Computed values

Formula & Space group & Case & Theory & Remark & Result \\
\hline
non-crystalline SiBCN with 8 atom % H (represented by Si$_{28}$B$_{24}$N$_{54}$C$_{8}$H$_{10}$) & - & reaction Si-C + H2 → Si-H + H-C of one molecule with one Si-C bond, lowest value found among bonds of this type & rev-vdW-DF2 on r2SCAN+rVV10 geometries & barely checked against measurements; the glass is a bond-switching model; this glass's gap and easiest reactions may be those of defects; probably about 0.2 eV too low, to judge by coupled cluster on molecules; the attacked bond doesn't fully break & transition state energy E$_{TS}$ (referenced to the free gas and pristine glass) 0.87 eV \\
amorphous organosilicate dielectric (SiCOH) averaging 0.67 methyl groups per silicon atom (simulated as Si$_{27}$C$_{18}$O$_{45}$H$_{54}$) & - & reaction Si-CH3 + H2 → Si-H + CH4 of one molecule with one Si-CH3 bond, attack on Si bonded to 3 O and 1 C, cleaving one 1.84 Å bond to C that carries 3 H and 1 Si, at 110°, 111° and 112° to that bond, site chosen for low TS energy & PBE0-D3(BJ) on r2SCAN+rVV10 geometries & the glass is a bond-switching model & computed band gap E$_{g}$ at Γ of the pristine host (no molecule present) 7.88 eV; computed Γ-point band gap of the supercell in the pre-reaction complex 7.92 eV; computed HOMO–LUMO gap of the transition-state cell at Γ 6.32 eV; computed cell bandgap at the Γ point after the reaction 7.92 eV \\
clean (0001) surface of ruthenium & - & reaction [C6H15O3Si]* + HfCl4 → Cl* + [C6H15O3Si]HfCl3* at a full inhibitor layer of trimethoxy(propyl)silane (bound by Si(nPr)(OMe)3 → SiC6H15O3* + ½ H2; 1.9 per nm²), 1.57 nm² surface unit cell & optB88-vdW//r2SCAN+rVV10 & not checked against measurements; other bonds change too & reaction energy before product desorption, relative to the separated reactants -0.87 eV \\
H atom in an interstitial position near the boundary between monoclinic HfO$_{2}$(001) and amorphous SiO$_{2}$ & - & distance to interface 1 = 6.3 Å, in a-SiO$_{2}$, CN(O) = 1 at q = +1, CN(Si) = 1 at q = -1 & HISS & one site in one model; a metastable level in HSE06; its depth differs with its charge; the same calculation in HSE06 missed its lab check & trap energy above the monoclinic HfO$_{2}$ valence band, 0/-1 transition 4.10 eV \\
InGaZnO$_{4}$ (amorphous, quench rate = 270 K/ps) & - & O atom (bonded to 1 In, 1 Ga and 1 Zn; to 2 In, 1 Ga and 1 Zn without the defect; 1.85 Å from the defect) at interstitial H (charge -1; as a hydroxyl; nearest metals Zn at 2.3 Å, In at 2.5 Å, In at 2.6 Å, In at 2.7 Å and In at 2.9 Å) & LAK on r2SCAN geometries & such values missed their lab check; a learned potential made the glass; metals trap two of the electrons, and in HSE06 such forms are almost never as stable as charge +1 & electric quadrupole coupling constant C_Q of the O-17 nucleus 4.13 MHz \\
Al(CH$_{2}$CHCH$_{2}$)(C$_{2}$H$_{5}$)* on Al/Ni-terminated NiAl(110) & - & - & RPBE//rev-vdW-DF2 & the same calculation in rev-vdW-DF2 missed its lab check & formation energy w.r.t. Al(s) + CH$_{4}$(g) + H$_{2}$(g) 4.77 eV \\
a-Ta$_{2}$O$_{5}$ (4.7 OH/nm²) & - & reaction O-[C3H9Si]* + Hf(NMe2)4 → O-Hf(NMe2)3* + [C3H9Si]NMe2 (Hf(NMe2)4 = tetrakis(dimethylamido)hafnium) at a full inhibitor layer of (dimethylamino)trimethylsilane (bound by SiMe3(NMe2) + H* → SiC3H9* + C2H7N; 3.9 per nm²), 1.27 nm² supercell, gas pressure 10 Pa & transition-state theory on r2SCAN+rVV10 & not checked against measurements; from a constrained structure, not a true saddle; one patch of a glass that a learned potential made; the slab has a lower form; with estimated vibrations & k$_{B}$ T² d ln k/dT for the reaction from the adsorbed state at 250 °C 3.30 eV; log10 of the frequency factor for reaction of the adsorbed molecule in s⁻¹ at 250 °C 8.5; base-10 logarithm of the unimolecular rate constant from the adsorbed state in s⁻¹ at 250 °C -23.3; base-10 logarithm of the reactive sticking coefficient, 250 °C -36.9 \\
the reaction CHCHC* → CCHC* + H* on Rh(111) precovered with 2.0 CN per nm² & - & 1.01 nm² cell & r2SCAN+rVV10//rev-vdW-DF2 & not checked against measurements; the slab's lower magnetic state isn't used & ΔE$_{r}$ (each adsorbed species calculated separately) 0.40 eV \\
decomposition of H$_{2}$* to 2 H* on Al-terminated Al$_{3}$Ta(110) & - & - & harmonic transition-state theory on RPBE//rev-vdW-DF2 & - & log10 k$_{f}$(200 °C) in s⁻¹ -0.6; log10 k$_{f}$(300 °C) in s⁻¹ 1.2; log10 k$_{f}$(400 °C) in s⁻¹ 2.5; log10 of the reverse rate coefficient in s⁻¹ per surface site at 300 °C, for unit coverages of the reacting species 6.5; log10 of the reaction probability per gas-surface collision at 300 °C -10.9 \\
splitting of surface-bound MoI$_{4}$ into surface-bound MoI$_{3}$ and one iodine adatom on the molybdenum/silicon-terminated (110) face of tetragonal MoSi$_{2}$ & - & - & RPBE//rev-vdW-DF2 & this method puts whole depositions too far uphill & ΔE$_{r}$ (each adsorbed species calculated separately) 0.15 eV \\
zinc-blende AlAs & - & S$_\text{As}$ defect, 1E20 defects/cc, defect charge +1, free-carrier scattering off & PBEsol (partly with r2SCAN force constants) + T-matrix and Boltzmann transport & the same calculation in r2SCAN missed its lab check on dopants that give free carriers & average phonon-defect relaxation rate 1/τ at 0.5 THz, mass mismatch only 0.0063 ns⁻¹; average phonon-defect relaxation rate 1/τ at 1 THz, mass mismatch only 0.11 ns⁻¹; average phonon-defect relaxation rate 1/τ at 1.5 THz, mass mismatch only 0.62 ns⁻¹; average phonon-defect relaxation rate 1/τ at 2 THz, mass mismatch only 2.8 ns⁻¹; average phonon-defect relaxation rate 1/τ at 3 THz, mass mismatch only 25 ns⁻¹; average phonon-defect relaxation rate 1/τ at 4 THz, mass mismatch only 60 ns⁻¹ \\
Ge(100)-(2×1) with 0.5 ML OH and 0.5 ML H (one of each on every dimer, OH all on one side of the row) & - & band of the symmetric C-H stretch of CH3 bonded to C (3 modes per cell) at the reacting site after the step O-H* + Hf(NEtMe)4 → O-Hf(NEtMe)3* + HNEtMe, 1.3 nm² supercell & r2SCAN+rVV10 & the product may have lower forms & bond length averaged over the stretching bonds 1.095 Å; Cartesian spring constant between the bonded atoms along the internuclear axis 29.4 eV/Å² \\
the reaction CH3C* → CH2C* + H* on Mo(111) & - & - & harmonic transition-state theory on RPBE//rev-vdW-DF2 & - & log10 k$_{f}$(200 °C) in s⁻¹ 9.8; log10 k$_{f}$(300 °C) in s⁻¹ 10.4; log10 k$_{f}$(400 °C) in s⁻¹ 10.7; log10 of the reverse rate coefficient in s⁻¹ per surface site at 300 °C, for unit coverages of the reacting species 6.7 \\
the aqueous cleavage of the Ge-Ge bond of Ge(GeH3)(SiH3)(OH)-GeH3 (a cluster model of SiGe) by HF2⁻ & - & 3 further explicit waters, etchant at 1 mol/L, direct path with no adduct & ωB97M-V/SMD//B3LYP-D4 & this method missed its lab check; ωB97M-V's barriers for Ge and SiGe are far above those from measured etch rates & Gibbs free energy of activation ΔG‡ at 25 °C for the greatest climb from the reactants or any previously reached minimum 137.2 kJ mol⁻¹; log10(k$_{Eyring}$/s⁻¹) per bond at 25 °C with 1 mol/L etchant -11.2; log_10 of the per-bond second-order Eyring rate constant (M⁻¹ s⁻¹) at 25 °C in the dilute limit -11.2 \\
3.12 cat.% Y + 3.12 cat.% Ga co-doped tetragonal ZrO$_{2}$ (P42/nmc) with compensating O vacancies on 1.56% of O sites & - & fully relaxed, single Zr$_{30}$YGaO$_{63}$ SQS & DFT-PBEsol & not checked against measurements & mean electronic dielectric constant 5.49 \\
a-Al$_{2}$O$_{3}$ (7.2 OH/nm²) & - & reaction O-H* + Hf(NMe2)4 → O-Hf(NMe2)3* + HNMe2 (Hf(NMe2)4 = tetrakis(dimethylamido)hafnium) at a full inhibitor layer of acetylacetone (enol) (bound by Hacac + OH* → C5H7O2* + H2O; 3.6 per nm²), 1.11 nm² supercell, gas pressure 10 Pa & transition-state theory on HSE06-D3(BJ)//r2SCAN+rVV10 & not checked against measurements; from a constrained structure, not a true saddle; one patch of a glass that a learned potential made; the slab has a lower form; with estimated vibrations & lg(r$_{net}$ / s⁻¹) per site, competing pathways excluded, T = 150 °C -22.1; lg(r$_{net}$ / s⁻¹) per site, competing pathways excluded, T = 250 °C -18.9; lg(r$_{net}$ / s⁻¹) per site, competing pathways excluded, T = 350 °C -16.7 \\
one Ta atom on free-standing pristine monolayer 1H-MoTe2 & - & - & RPBE on r2SCAN+rVV10 geometries & not checked against measurements; the top is a crossing of two electronic states; assumes that the spin changes freely & cross-layer diffusion barrier from the global-minimum site 3.97 eV \\
α-AlF$_{3}$(01$\bar{1}$2) with an added AlF$_{3}$ monomer & - & reaction Al(C2H5)3* → Al(C2H5)3(g) at the added Al atom (originally bonded to 5 F), surface unit cell of 1.92 nm² & ωB97M-V//r2SCAN+rVV10 & not checked against measurements; a state may be metastable & energy required for desorption of the etch product 2.23 eV \\
amorphous indium gallium zinc oxide with an atomic ratio of In:Ga:Zn = 1:3:6 & - & O atom (neighbours Ga at 1.92 Å (which has 3 O), Zn at 1.95 Å (4 O), Zn at 2.09 Å (4 O), Zn at 2.11 Å (4 O); 2.79 Å from the defect) at an O vacancy (charge +1; the missing O was bonded to 1 In, 2 Ga and 1 Zn; nearest metals Ga at 1.7 Å, Zn at 2.2 Å, In at 2.6 Å, Ga at 2.8 Å and Ga at 3.1 Å) & LAK on r2SCAN geometries & not checked against measurements; a learned potential made the glass; this form is never the stable one in HSE06 & ¹⁷O isotropic hyperfine coupling constant -92.0 MHz; principal value of A(¹⁷O) with the smallest magnitude -80.0 MHz; principal value of A(¹⁷O) with the second-largest magnitude -80.0 MHz; principal ¹⁷O hyperfine coupling constant of largest magnitude -114 MHz \\
the reaction CH3CHOH* → CH2CHOH* + H* on Cu(111) & - & - & optB88-vdW//rev-vdW-DF2 & not checked against measurements & ΔE$_{r}$ (each adsorbed species calculated separately) 0.00 eV \\
the gas-phase reaction WF6(CO) → WF6 + CO & - & - & r2SCAN-D4//PBE0-D3(BJ) & this method missed its lab check; a ligand is only loosely held & bond dissociation enthalpy at 298 K 0.0 kJ mol⁻¹ \\
silver interstitial in amorphous Na$_{2}$Si$_{2}$O$_{5}$ & - & in charge state 0, mean value across supercells & PBEsol on r2SCAN geometries & not checked against measurements; a learned potential made the glass & barrier to diffuse 10 Å from its lowest-energy site 0.75 eV \\
a-InGaO (In:Ga = 1:2) & - & In atom (neighbours O at 2.07, 2.11, 2.13 and 2.24 Å; nearest metal Ga at 2.81 Å; 2.77 Å from the defect) with the most spin in its sphere at an O vacancy holding one H (charge 0; as H on metal; the missing O was bonded to 3 In and 1 Ga; nearest metals Ga at 1.8 Å, In at 2.2 Å, In at 2.4 Å, In at 2.8 Å and Ga at 3.0 Å) & HSE06 on r2SCAN geometries & not checked against measurements; a learned potential made the glass; this method's Ga and In couplings were 30 to 70% too small in two measured radicals; the isotropic part lacks core polarization; this form is never the stable one in HSE06 & ¹¹⁵In hyperfine tensor average (A$_{xx}$ + A$_{yy}$ + A$_{zz}$)/3 2667 MHz; principal hyperfine parameter A$_{ii}$ of ¹¹⁵In (smallest in magnitude) 2588 MHz; middle eigenvalue of the In-115 hyperfine matrix (ordered by magnitude) 2594 MHz; principal hyperfine parameter A$_{ii}$ of ¹¹⁵In (largest in magnitude) 2817 MHz \\
gas-phase dissociation PCl2(OSiMe3)⁺ → PCl2⁺ + OSiMe3 & - & - & ωB97M-V//ωB97X-D3(BJ) & not checked against measurements & 0 K dissociation energy 4.08 eV \\
a 6-atom Al cluster on Ta(110) & - & lowest form found, unreacted with the surface & r2SCAN+rVV10 & this method missed its lab check & cluster binding energy per atom vs. separated adatoms on the surface (positive = bound) 0.37 eV; E$_{detach}$ (one atom to an isolated adatom) 0.49 eV; energy per atom above the bulk-metal reference -0.60 eV; average energy per atom needed to remove all atoms of the cluster from the surface to vacuum as free atoms 4.34 eV; splitting energy into 4-atom + 2-atom adsorbed clusters 0.60 eV; splitting energy into 3-atom + 3-atom adsorbed clusters 0.78 eV \\
amorphous indium gallium zinc oxide with an atomic ratio of In:Ga:Zn = 4:2:3 & - & 32 In atoms, quenched sample no. 2, free of defects & DFT-r2SCAN & such values missed their lab check, which had only other elements; a learned potential made the glass & all-site mean magnitude of C_Q (e²qQ/h) for ¹¹⁵In 204 MHz; average magnitude of C_Q(¹¹⁵In) for the 14 In atoms bonded to 5 O 203 MHz; average magnitude of C_Q(¹¹⁵In) for the 16 In atoms bonded to 6 O 193 MHz \\
fluorinated β-Ga$_{2}$O$_{3}$ (010) surface with an F coverage of 11.6 nm⁻² & - & reaction Ga(NMe3)* + 3 F* → Ga vacancy + GaF3(NMe3)(g) at a top Ga atom (originally bonded to 3 F and 2 O), surface unit cell of 1.37 nm² & HSE06-D3(BJ)//r2SCAN+rVV10 & not checked against measurements; the surface is metastable, as it has a lower form & energy required for desorption of the etch product 4.25 eV \\
a-HfO$_{2}$ (6.7 OH/nm²) & - & O atom (in C2F3O2; bonded to C, and to Hf of the surface; one of 2 alike) of reacted CF3COOH (split into C2F3O2 (on Hf) and H (on O)), at a coverage of 0.84/nm² & PBEsol ΔSCF on r2SCAN+rVV10 geometries & not checked against measurements; one small patch, and a learned potential made the glass; other products may be lower & O 1s binding energy shift relative to O bonded to C in gas-phase CF$_{3}$COOH -2.65 eV \\
gaseous Zr(SH) & - & name: (sulfanyl)zirconium & PBE0-D3(BJ)//ωB97X-D3(BJ) & not checked against measurements; a ground state's spin is unsure; the neutral has a lower form & vertical IE 6.55 eV; adiabatic ionisation energy 6.44 eV; EA_v 0.87 eV; adiabatic electron affinity (rearranged anion) 2.51 eV \\
cubic Si & Fd$\bar{3}$m & Te replacing Si at the 90° Lomer dislocation, Burgers vector 1/2⟨110⟩, line along ⟨110⟩, glide plane (001), core structure: 5/7 ring, one defect per 15.4 Å of line & DFT-r2SCAN & not checked against measurements; the crystal between the cell's cores is strongly sheared & Fermi level above the bulk VBM at which the defect at the core changes between charge states +1 and 0 0.36 eV; (+2/+1) transition level above the bulk valence band maximum for the defect in bulk material 0.42 eV; (+1/0) transition level above the bulk valence band maximum for the defect in bulk material 0.67 eV \\
free-standing (010) slab of polar orthorhombic (Pca21) Hf$_{0.5}$Zr$_{0.5}$O$_{2}$ with 6 cation layers & - & P ∥ c, alt. Hf/Zr planes, O swapped for 2 F on both sides, 1× per side per 27 Å² & r2SCAN+rVV10 & not checked against measurements & mean cation–anion bond length in cation layer 1 (numbered from the surface, average of the two faces) 2.082 Å; mean cation–anion bond length in cation layer 2 (numbered from the surface, average of the two faces) 2.138 Å; mean cation–anion bond length in cation layer 3 (numbered from the surface, average of the two faces) 2.143 Å \\
gas-phase reaction CH2C(NH2)NH2 → CHCNH2 + NH3 & - & - & ωB97M-V//PBE0-D3(BJ) & not checked against measurements & enthalpy change for the reaction at 298 K 164.2 kJ mol⁻¹ \\